DFT results

[DD-RSH-CAM] Mg2Cd2TeSe3 (C2), Se vacancy, site 4c at 0.25 0.24 0.26 (remark: further charges may be stable): transition level above valence band (+2/0) = 1.85 eV, transition level below conduction band (+2/0) = 1.17 eV
[HSE] barium orthovanadate (Ba3V2O8) (R-3m), vanadium-site vacancy (remark: further charges may be stable): transition level above valence band (+2/+1) = 1.67 eV, transition level below conduction band (+2/+1) = 3.71 eV, transition level above valence band (+1/-1) = 3.16 eV, transition level below conduction band (+1/-1) = 2.23 eV, transition level above valence band (-1/-3) = 3.63 eV, transition level below conduction band (-1/-3) = 1.76 eV
[r²SCAN with HSE06 band edges] α-PbO2-type germanium oxide (Pbcn), Sb at the Ge position: transition level above valence band (+1/0) = 3.96 eV, transition level below conduction band (+1/0) = 0.02 eV
[r²SCAN+rVV10 with HSE06 band edges] W2MoSe2S4 (P-6m2), N at the Se position: transition level above valence band (0/-1) = 0.47 eV, transition level below conduction band (0/-1) = 1.01 eV
[r²SCAN with HSE06 band edges] holmium orthotantalate (HoTaO4) (C2/c), Zr at the Ho position (remark: 4f levels left out): transition level above valence band (+1/0) = 4.72 eV, transition level below conduction band (+1/0) = 1.00 eV
[r²SCAN+rVV10 with HSE06 band edges] BaAg2GeSe4 (I222), H interstitial: transition level above valence band (+1/0) = 0.00 eV, transition level below conduction band (+1/0) = 0.92 eV, transition level above valence band (0/-1) = 0.04 eV, transition level below conduction band (0/-1) = 0.89 eV
[HSE] α-gallium mononitride, complex formed by As at the N position and the F interstitial (remark: the host may rearrange around As_N–F_i(+1); As_N–F_i can rearrange into a lower defect): transition level above valence band (+1/-1) = 1.52 eV, transition level below conduction band (+1/-1) = 1.67 eV
[r²SCAN+rVV10 with HSE06 band edges] ZnBeTe2 (Pmn21), Te-site vacancy, position 2a, x/a = 0, y/b = 0.1, z/c = 0.38 (remark: further charges may be stable): transition level above valence band (+2/0) = 0.34 eV, transition level below conduction band (+2/0) = 2.23 eV, transition level above valence band (0/-2) = 1.61 eV, transition level below conduction band (0/-2) = 0.97 eV